BaZnBiSb (space group I4/mmm) / r2SCAN+rVV10 / modulus of rigidity (G) 25 GPa / Young's modulus 63 GPa
Ga₂GeS (space group #122) / HSE06 hybrid DFT / calculated electronic band gap 1.47 eV
HoK₂MoO₈P (space group #73) / HSE06 hybrid DFT (remark: 4f levels left out) / calculated electronic band gap 5.49 eV
C₄GaTi₆ (space group #63) / r2SCAN meta-GGA / crystal density 5.11 g/cm³ / decomposition energy ΔE_d (compound minus competing phases) 16 meV/atom / cohesive energy of the solid 6.48 eV atom⁻¹ / density of states at the Fermi energy 0.41 per eV per atom